PbFePuO6 in P-31c | r²SCAN+U | number of 6s electrons per lead atom in filled states 1.8 | occupied Pb 6s band centre relative to the VBM -5.34 eV | number of 6p electrons per lead atom in filled states 0.7 | occupied Pb 6p band centre relative to the VBM -3.58 eV | number of 3d electrons per iron atom in filled states 5.6 | occupied Fe 3d band centre relative to the VBM -5.95 eV
Ca4PtCu in C2/c | DFT-r2SCAN | real part of the relative permittivity at 633 nm -10 | ε″(633 nm) 8.0